Relaxed structures from a DFT study of an ordered monolayer of the phosphonic acid C6H7O3P (R-PO(OH)2 → RPO3H* + ½ H2, R = phenyl) on bare Al(111)

They can include metastable forms, forms that only their symmetry keeps from distorting, and reference structures, such as a clean host or a free molecule. Many lattices were held, and may come from another functional. Learned potentials proposed many of the starting structures, and made any amorphous part.

A slab (24 Al, 12 C, 12 H, 6 O and 2 P atoms), relaxed in rev-vdW-DF2 with the first 12 atoms held:
56
Lattice="-8.4608 0 0 0 -4.8848 0 0 0 36" pbc="T T F"
Al -5.641 -3.257 1
Al -2.82 -3.257 1
Al 0 -3.257 1
Al -7.051 -0.814 1
Al -4.23 -0.814 1
Al -1.41 -0.814 1
Al -7.051 -4.071 3.303
Al -4.23 -4.071 3.303
Al -1.41 -4.071 3.303
Al -5.641 -1.628 3.303
Al -2.82 -1.628 3.303
Al 0 -1.628 3.303
Al -8.433 -4.85 5.629
Al -1.418 -2.468 5.643
Al -7.079 -2.408 5.628
Al -5.632 -0.025 5.643
Al -2.86 -4.848 5.653
Al -4.19 -2.406 5.653
Al -5.621 -3.253 7.839
Al -1.43 -0.81 7.84
Al -8.448 -3.193 8.145
Al -7.063 -0.751 8.145
Al -2.835 -3.284 8.309
Al -4.215 -0.842 8.308
O -2.61 -3.423 10.211
O -0.067 -3.137 10.153
O -4.439 -0.981 10.21
O -6.982 -0.695 10.155
H -6.959 -3.132 10.662
H -0.09 -0.689 10.664
P -1.285 -3.764 10.885
O -6.01 -2.89 10.924
P -5.763 -1.323 10.884
O -1.039 -0.446 10.926
H -4.252 -4.123 12.273
H -2.795 -1.678 12.278
C -1.364 -3.266 12.604
C -5.681 -0.827 12.604
C -4.856 -4.653 13.013
C -2.189 -2.208 13.016
H -8.433 -4.802 13.239
H -7.069 -2.365 13.243
C -0.595 -3.961 13.551
C -6.447 -1.522 13.553
C -4.818 -4.289 14.359
C -2.224 -1.845 14.363
H -4.179 -3.462 14.673
H -2.864 -1.02 14.679
C -0.642 -3.597 14.896
C -6.397 -1.157 14.898
C -1.453 -2.536 15.302
C -5.588 -0.093 15.301
H -0.046 -4.154 15.624
H -6.992 -1.713 15.627
H -5.547 -4.689 16.354
H -1.492 -2.248 16.357

A slab (24 Al, 12 C, 12 H, 6 O and 2 P atoms), relaxed in rev-vdW-DF2 with the first 12 atoms held:
56
Lattice="-8.4608 0 0 0 -4.8848 0 0 0 36" pbc="T T F"
Al -5.641 -3.257 1
Al -2.82 -3.257 1
Al 0 -3.257 1
Al -7.051 -0.814 1
Al -4.23 -0.814 1
Al -1.41 -0.814 1
Al -7.051 -4.071 3.303
Al -4.23 -4.071 3.303
Al -1.41 -4.071 3.303
Al -5.641 -1.628 3.303
Al -2.82 -1.628 3.303
Al 0 -1.628 3.303
Al -0.042 -4.848 5.632
Al -7.051 -2.465 5.627
Al -4.265 -2.406 5.623
Al -2.818 -0.023 5.635
Al -5.603 -4.847 5.671
Al -1.367 -2.405 5.679
Al -2.834 -3.243 7.842
Al -7.102 -0.805 7.841
Al -5.669 -3.226 8.165
Al -4.22 -0.815 8.181
Al -0.009 -3.256 8.31
Al -1.426 -0.791 8.277
O -4.245 -0.612 10.103
O -5.733 -3.394 10.159
O -0.067 -3.069 10.251
O -1.503 -0.954 10.269
H -6.438 -1.778 10.627
P -5.381 -4.746 10.796
H -2.28 -4.198 10.752
O -6.672 -0.811 10.753
O -2.495 -3.24 10.949
P -1.199 -2.302 10.946
H -8.114 -0.265 12.427
C -5.019 -4.51 12.532
H -3.662 -1.308 12.601
C -0.866 -2.035 12.696
H -6.347 -2.807 12.774
C -0.053 -0.981 13.145
C -4.146 -0.513 13.175
H -2.076 -3.727 13.299
C -5.658 -3.5 13.266
C -1.415 -2.926 13.633
C -8.216 -0.86 14.502
C -3.905 -0.384 14.543
C -5.417 -3.38 14.635
H -7.571 -0.046 14.837
C -1.131 -2.786 14.991
H -3.215 -1.075 15.034
H -5.913 -2.587 15.198
C -4.541 -4.261 15.273
C -0.289 -1.761 15.427
H -1.566 -3.49 15.705
H -4.349 -4.16 16.345
H -0.056 -1.657 16.491

A slab (24 Al, 12 C, 12 H, 6 O and 2 P atoms), relaxed in rev-vdW-DF2 with the first 12 atoms held:
56
Lattice="-8.4608 0 0 0 -4.8848 0 0 0 36" pbc="T T F"
Al -5.641 -3.257 1
Al -2.82 -3.257 1
Al 0 -3.257 1
Al -7.051 -0.814 1
Al -4.23 -0.814 1
Al -1.41 -0.814 1
Al -7.051 -4.071 3.303
Al -4.23 -4.071 3.303
Al -1.41 -4.071 3.303
Al -5.641 -1.628 3.303
Al -2.82 -1.628 3.303
Al 0 -1.628 3.303
Al -7.012 -2.399 5.627
Al -4.273 -2.401 5.628
Al -1.408 -2.4 5.625
Al -8.454 -0.015 5.626
Al -2.827 -0.015 5.622
Al -5.648 -4.848 5.778
Al -2.811 -3.229 7.859
Al -0.011 -3.236 7.855
Al -5.637 -3.167 8.141
Al -7.126 -0.817 8.195
Al -4.174 -0.78 8.171
Al -1.414 -0.797 8.289
O -5.627 -3.372 10.024
O -6.939 -0.676 10.078
O -4.394 -0.691 10.164
O -1.308 -0.861 10.402
P -5.697 -4.804 10.589
H -3.68 -1.992 10.636
H -0.838 -4.207 10.801
O -2.988 -2.717 10.903
O -0.53 -3.262 11.009
P -1.573 -2.117 11.232
C -5.829 -4.658 12.376
H -4.553 -2.915 12.498
H -7.163 -1.459 12.564
H -2.92 -0.109 12.847
C -1.572 -1.805 12.997
C -5.176 -3.615 13.053
C -6.651 -0.651 13.094
H -0.275 -3.48 13.459
C -2.397 -0.797 13.519
C -0.917 -2.694 13.864
C -5.328 -3.464 14.43
C -6.811 -0.488 14.472
H -4.817 -2.642 14.939
C -2.569 -0.689 14.898
H -7.458 -1.171 15.023
C -6.15 -4.342 15.142
C -1.094 -2.576 15.243
H -3.218 -4.791 15.297
C -1.923 -1.579 15.761
H -0.585 -3.277 15.909
H -6.278 -4.22 16.221
H -2.068 -1.494 16.841

A slab (24 Al, 12 C, 12 H, 6 O and 2 P atoms), relaxed in rev-vdW-DF2 with the first 12 atoms held:
56
Lattice="-1.4101 7.3272 0 -5.6405 0 0 0 0 36" pbc="T T F"
Al -5.641 1.628 1
Al -2.82 1.628 1
Al -4.23 4.071 1
Al -1.41 4.071 1
Al -5.641 6.513 1
Al -2.82 6.513 1
Al -4.23 0.814 3.303
Al -1.41 0.814 3.303
Al -5.641 3.257 3.303
Al -2.82 3.257 3.303
Al -4.23 5.699 3.303
Al -1.41 5.699 3.303
Al -2.848 0.015 5.63
Al -1.416 2.447 5.625
Al -4.189 2.459 5.621
Al -2.812 4.841 5.625
Al -7.022 7.288 5.596
Al -5.628 4.879 5.661
Al -5.603 1.626 7.834
Al -2.857 6.472 7.823
Al -1.38 4.013 8.22
Al -5.71 6.508 8.237
Al -2.752 1.57 8.269
Al -4.229 4.046 8.269
O -1.485 4.023 10.125
O -2.756 1.34 10.198
O -5.911 6.773 10.203
O -4.068 4.072 10.304
H -1.802 6.467 10.625
H -4.837 2.681 10.771
P -3.941 0.701 10.915
P -2.711 4.525 10.89
O -2.723 6.116 10.876
O -5.14 1.746 11.017
H -6.15 3.386 12.341
C -3.6 0.284 12.623
H -1.583 1.035 12.603
C -2.53 4.082 12.617
H -1.35 6.771 12.937
C -1.292 3.603 13.067
C -2.378 0.609 13.217
H -4.5 4.769 13.209
C -6.038 7.046 13.396
C -3.545 4.356 13.544
C -1.077 3.384 14.425
C -2.199 0.399 14.585
H -5.757 2.983 14.757
C -5.847 6.832 14.76
C -3.323 4.132 14.904
H -1.249 0.666 15.049
C -2.091 3.647 15.346
H -6.643 6.372 15.35
C -4.636 7.187 15.359
H -4.113 4.356 15.622
H -1.925 3.466 16.412
H -4.487 7.03 16.43

A slab (28 Al, 12 C, 12 H, 6 O and 2 P atoms), relaxed in rev-vdW-DF2 with the first 14 atoms held:
60
Lattice="-9.8709 -2.4424 0 0 -4.8848 0 0 0 36" pbc="T T F"
Al -7.051 -5.699 1
Al -4.23 -5.699 1
Al -8.461 -3.257 1
Al -5.641 -3.257 1
Al -2.82 -3.257 1
Al 0 -3.257 1
Al -1.41 -0.814 1
Al -8.461 -6.513 3.303
Al -7.051 -4.071 3.303
Al -4.23 -4.071 3.303
Al -1.41 -4.071 3.303
Al -5.641 -1.628 3.303
Al -2.82 -1.628 3.303
Al 0 -1.628 3.303
Al -8.444 -4.92 5.576
Al -5.669 -4.866 5.636
Al -2.814 -4.865 5.63
Al -4.236 -2.481 5.632
Al -7.003 -2.415 5.649
Al -1.461 -2.415 5.64
Al -0.026 -0.029 5.576
Al -8.436 -3.34 7.82
Al -0.017 -3.32 7.829
Al -4.275 -5.713 7.869
Al -1.359 -0.827 8.142
Al -2.845 -3.3 8.234
Al -5.656 -3.32 8.261
Al -7.143 -5.747 8.353
O -1.24 -1.065 10.023
O -5.712 -3.168 10.162
O -2.802 -3.092 10.193
O -7.232 -5.969 10.338
H -3.267 -4.784 10.915
H -7.847 -4.295 10.933
P -2.247 -1.829 10.893
P -6.749 -2.402 10.983
O -8.02 -3.352 11.211
O -3.406 -5.695 11.303
H -0.418 -3.986 11.396
C -0.601 -3.471 12.346
C -1.484 -2.378 12.411
H -4.744 -3.779 12.513
C -6.101 -2.095 12.625
H -7.347 -5.253 13.033
C -5.138 -2.976 13.141
C -6.608 -5.952 13.43
C -9.841 -6.36 13.505
H -9.172 -2.336 13.452
C -1.722 -1.738 13.633
H -2.414 -0.894 13.676
C -4.696 -2.83 14.454
C -6.173 -5.822 14.749
C -0.206 -3.274 14.725
H -3.941 -3.515 14.848
C -1.079 -2.187 14.788
C -5.218 -1.817 15.263
H -6.573 -5.017 15.371
H -9.574 -6.07 15.63
H -1.265 -1.684 15.741
H -4.873 -1.708 16.294

A slab (28 Al, 12 C, 12 H, 6 O and 2 P atoms), relaxed in rev-vdW-DF2 with the first 14 atoms held:
60
Lattice="-9.8709 -2.4424 0 0 -4.8848 0 0 0 36" pbc="T T F"
Al -7.051 -5.699 1
Al -4.23 -5.699 1
Al -8.461 -3.257 1
Al -5.641 -3.257 1
Al -2.82 -3.257 1
Al 0 -3.257 1
Al -1.41 -0.814 1
Al -8.461 -6.513 3.303
Al -7.051 -4.071 3.303
Al -4.23 -4.071 3.303
Al -1.41 -4.071 3.303
Al -5.641 -1.628 3.303
Al -2.82 -1.628 3.303
Al 0 -1.628 3.303
Al -8.508 -4.858 5.629
Al -5.607 -4.902 5.581
Al -2.812 -4.918 5.647
Al -7.088 -2.457 5.563
Al -4.213 -2.412 5.609
Al -0.021 -4.883 5.665
Al -1.386 -2.431 5.684
Al -7.048 -5.717 7.809
Al -5.633 -3.251 7.827
Al -2.882 -3.275 7.939
Al -0.015 -3.358 8.117
Al -8.38 -3.252 8.131
Al -1.524 -0.837 8.244
Al -4.326 -5.678 8.372
O -9.77 -5.646 10.004
O -8.508 -3.413 10.009
O -1.193 -1.051 10.217
O -4.622 -5.572 10.332
P -9.695 -4.215 10.567
H -2.261 -1.815 10.832
H -5.198 -3.786 10.856
O -3.002 -2.407 11.311
O -5.459 -2.96 11.35
P -4.423 -1.775 11.398
C -9.549 -4.314 12.347
H -0.962 -3.604 12.493
H -8.205 -2.633 12.478
H -3.055 -4.497 12.663
C -4.652 -5.927 13.01
C -8.755 -3.392 13.041
C -0.38 -2.865 13.048
C -3.795 -4.874 13.374
H -6.252 -2.347 13.628
C -5.613 -1.511 13.912
C -8.683 -3.455 14.433
C -0.311 -2.913 14.439
C -3.91 -4.292 14.634
H -3.258 -3.46 14.908
H -0.845 -3.697 14.981
H -8.075 -2.731 14.98
C -9.401 -4.427 15.133
C -5.725 -5.804 15.171
C -4.875 -4.757 15.534
H -6.478 -6.163 15.877
H -9.346 -4.467 16.224
H -4.968 -4.295 16.52

A slab (28 Al, 12 C, 12 H, 6 O and 2 P atoms), relaxed in rev-vdW-DF2 with the first 14 atoms held:
60
Lattice="-5.6405 -4.8848 0 1.4101 -7.3272 0 0 0 36" pbc="T T F"
Al -4.23 -10.584 1
Al -2.82 -8.141 1
Al 0 -8.141 1
Al -4.23 -5.699 1
Al -1.41 -5.699 1
Al -2.82 -3.257 1
Al 0 -3.257 1
Al -4.23 -8.956 3.303
Al -1.41 -8.956 3.303
Al -2.82 -6.513 3.303
Al 0 -6.513 3.303
Al -4.23 -4.071 3.303
Al -1.41 -4.071 3.303
Al 0 -1.628 3.303
Al -2.826 -9.826 5.623
Al -1.394 -7.361 5.583
Al -4.273 -7.335 5.595
Al -2.825 -4.869 5.602
Al 1.366 -7.329 5.653
Al 0.031 -4.868 5.652
Al -1.426 -2.457 5.731
Al -2.831 -8.17 7.814
Al -1.412 -5.742 7.832
Al -4.23 -5.731 7.921
Al -4.204 -10.646 8.219
Al 0.01 -8.144 8.232
Al -2.835 -3.346 8.218
Al 0.015 -3.273 8.224
O -4.258 -10.514 10.148
O -0.006 -3.478 10.14
O -2.851 -3.115 10.118
O -0.113 -8.228 10.205
H -0.847 -6.558 10.753
P -1.172 -9.138 10.852
O -2.424 -8.135 10.89
P 0.356 -4.765 10.879
O -0.91 -5.676 11.213
H -3.113 -8.348 11.562
H -4.989 -7.025 12.118
H -2.482 -4.317 12.314
C -4.712 -9.136 12.509
C -2.267 -2.184 12.579
C -4.682 -7.772 12.857
C -2.294 -3.512 13.028
H -0.653 -7.428 13.145
H -4.305 -11.16 13.169
C -4.312 -10.102 13.45
C -0.634 -8.466 13.49
C -4.255 -7.388 14.129
H -4.229 -6.327 14.391
C -2.058 -3.792 14.376
C -3.909 -9.711 14.723
H -2.053 -4.831 14.718
C -0.405 -8.754 14.834
C -3.88 -8.354 15.065
C -1.812 -2.754 15.277
H -3.592 -10.464 15.449
H -0.227 -7.938 15.54
H -3.552 -8.052 16.063
H -1.616 -2.977 16.328

A slab (28 Al, 12 C, 12 H, 6 O and 2 P atoms), relaxed in rev-vdW-DF2 with the first 14 atoms held:
60
Lattice="-5.6405 -4.8848 0 1.4101 -7.3272 0 0 0 36" pbc="T T F"
Al -4.23 -10.584 1
Al -2.82 -8.141 1
Al 0 -8.141 1
Al -4.23 -5.699 1
Al -1.41 -5.699 1
Al -2.82 -3.257 1
Al 0 -3.257 1
Al -4.23 -8.956 3.303
Al -1.41 -8.956 3.303
Al -2.82 -6.513 3.303
Al 0 -6.513 3.303
Al -4.23 -4.071 3.303
Al -1.41 -4.071 3.303
Al 0 -1.628 3.303
Al -2.865 -9.804 5.596
Al -1.387 -7.361 5.613
Al -4.275 -7.319 5.637
Al -2.846 -4.924 5.597
Al 0.015 -4.886 5.644
Al -1.387 -2.445 5.643
Al 1.395 -7.338 5.715
Al -2.838 -8.173 7.839
Al -2.824 -3.323 7.841
Al -1.4 -5.759 7.92
Al -4.189 -10.606 8.241
Al -0.077 -8.163 8.216
Al -4.194 -5.75 8.17
Al -0.033 -3.371 8.215
O -4.039 -10.469 10.12
O -4.414 -5.881 10.111
O -0.041 -3.176 10.126
O 0.052 -8.332 10.185
P -0.052 -1.729 10.651
H -1.484 -8.708 10.76
H -3.666 -4.781 10.957
O -2.377 -8.784 11.24
P -3.118 -10.173 11.283
O -3.377 -3.916 11.426
H -0.326 -5.038 11.669
H -3.475 -7.008 12.44
C 0.049 -1.652 12.439
C 0.135 -5.118 12.656
C -4.113 -10.14 12.764
H -0.622 -8.458 12.763
C -4.35 -6.775 13.052
C -1.07 -1.349 13.228
H -1.725 -4.922 13.721
C -0.643 -5.052 13.812
C -3.508 -10.242 14.026
H -2.424 -10.37 14.105
C -4.24 -6.727 14.441
C -0.951 -1.308 14.617
H -3.272 -6.922 14.912
C -0.038 -5.139 15.068
C -4.294 -10.187 15.175
H -0.415 -8.39 15.226
C 0.281 -1.557 15.225
H -0.65 -5.08 15.973
H -3.826 -10.271 16.159
H -5.27 -6.406 16.314

A slab (16 Al, 6 C, 6 H, 3 O and 1 P atoms), relaxed in rev-vdW-DF2 with the first 8 atoms held:
32
Lattice="-5.6405 0 0 0 -4.8848 0 0 0 36" pbc="T T F"
Al -2.82 -3.257 1
Al 0 -3.257 1
Al -4.23 -0.814 1
Al -1.41 -0.814 1
Al -4.23 -4.071 3.303
Al -1.41 -4.071 3.303
Al -2.82 -1.628 3.303
Al 0 -1.628 3.303
Al -4.245 -2.457 5.634
Al -2.804 -0.013 5.638
Al -0.037 -4.844 5.663
Al -1.371 -2.4 5.694
Al -2.791 -3.285 7.882
Al -4.257 -0.822 7.863
Al -1.448 -0.809 8.2
Al -5.574 -3.269 8.297
O -1.5 -1.044 10.082
O -5.56 -3.07 10.256
H -5.131 -4.784 11.041
P -0.511 -1.822 10.96
H -2.48 -3.869 11.356
O -5.001 -0.816 11.415
C -2.297 -3.393 12.325
C -1.333 -2.376 12.445
H -3.747 -4.606 13.351
C -3.011 -3.806 13.449
C -1.089 -1.781 13.69
H -0.346 -0.986 13.774
C -2.768 -3.208 14.689
C -1.807 -2.202 14.811
H -3.331 -3.534 15.568
H -1.62 -1.733 15.779

A slab (16 Al, 6 C, 6 H, 3 O and 1 P atoms), relaxed in rev-vdW-DF2 with the first 8 atoms held:
32
Lattice="2.8203 4.8848 0 -2.8203 4.8848 0 0 0 36" pbc="T T F"
Al 0 1.628 1
Al -1.41 4.071 1
Al 1.41 4.071 1
Al 0 6.513 1
Al 0 3.257 3.303
Al -1.41 5.699 3.303
Al 1.41 5.699 3.303
Al 0 8.141 3.303
Al -1.414 2.457 5.648
Al 1.415 2.457 5.648
Al 0 4.853 5.711
Al 0 9.752 5.68
Al -0.002 1.681 7.92
Al 0.001 6.574 7.931
Al -1.436 4.109 8.36
Al 1.436 4.105 8.357
O -1.289 4.141 10.269
O 1.29 4.132 10.267
H 0.176 1.469 11.074
P 0.002 4.328 11.066
O -0.047 5.787 11.707
H 0.834 6.223 11.792
C 0.037 1.792 12.113
C -0.032 3.16 12.43
H 0.006 9.543 12.863
C -0.042 0.834 13.126
C -0.159 3.558 13.768
H -0.208 4.622 14.012
C -0.179 1.234 14.458
C -0.231 2.594 14.777
H -0.244 0.482 15.249
H -0.335 2.908 15.819

A slab (16 Al, 6 C, 6 H, 3 O and 1 P atoms), relaxed in rev-vdW-DF2 with the first 8 atoms held:
32
Lattice="-5.6405 0 0 0 -4.8848 0 0 0 36" pbc="T T F"
Al -2.82 -3.257 1
Al 0 -3.257 1
Al -4.23 -0.814 1
Al -1.41 -0.814 1
Al -4.23 -4.071 3.303
Al -1.41 -4.071 3.303
Al -2.82 -1.628 3.303
Al 0 -1.628 3.303
Al -1.397 -2.456 5.635
Al -2.838 -0.012 5.638
Al -5.605 -4.846 5.663
Al -4.273 -2.399 5.707
Al -2.835 -3.28 7.887
Al -1.392 -0.828 7.866
Al -0.039 -3.286 8.241
Al -4.193 -0.802 8.237
O -4.26 -0.959 10.145
O -5.619 -3.15 10.152
P -5.129 -1.936 10.939
H -2.969 -3.846 11.186
O -0.746 -1.131 11.519
H -1.557 -1.688 11.573
C -3.11 -3.368 12.163
C -4.157 -2.447 12.359
H -1.442 -4.39 13.056
C -2.258 -3.685 13.224
C -4.347 -1.864 13.62
H -5.155 -1.144 13.767
C -2.449 -3.097 14.478
C -3.496 -2.194 14.677
H -1.776 -3.346 15.303
H -3.644 -1.729 15.655
